Computed values

rhombohedral intermetallic La$_{2}$Mg$_{3}$Al (R$\bar{3}$m) / r²SCAN / shear modulus 27.2 GPa / Young's modulus 67.6 GPa / Poisson ratio 0.24 / density 3.95 g/cm³ / hydrostatic bulk modulus 44.1 GPa / universal anisotropy index 0.04
trigonal La$_{2}$LuSe$_{3}$ (lanthanum lutetium selenide) (P$\bar{3}$m1) / r2SCAN+rVV10 / absorption of a small sphere in water (400 to 700 nm) 41 μm²/μm³ / absorption of a small sphere in water (700 to 1350 nm) 12 μm²/μm³